Simulation summary

We ran r2SCAN+rVV10 on the etch step (*O)2SiF2 + HF(g) + iPrOH(g) → (*O)SiF3 + *OH + CH3(CH(CH3)(OH))(g) (HF breaking the Si-O back bond, with iPrOH as the proton's relay; once the site has reacted with 1 HF) on amorphous SiO2 with a surface OH density of 4.1 nm⁻² (at the Si that starts bonded to F at 1.57, F at 1.58, O at 1.60 and O at 1.61 Å, whose 1.61 Å bond breaks, 1.45 nm² cell) (remark: this method missed its lab check on barriers; one patch of a glass that a learned potential made; one site of one small amorphous model; the surface is metastable, as it has a lower form) and found that its Ea (from the adsorbed state) is 0.59 eV and its overall reaction barrier, taken as the greatest climb from any state to a later one on the energy profile including desorption is 1.08 eV.